Simulation summary

| crystal | case | functional | remark | emission bandwidth at 0 K for hole capture by a center of charge -1 [eV] |
|---|---|---|---|---|
| β-CSi | Cu-on-Si substitution (CuSi), spin magnetic moments of 3 and 2 μB in charge states 0 and -1, respectively | HSE06 | the spin is unsure; such values missed their lab check | 0.32 |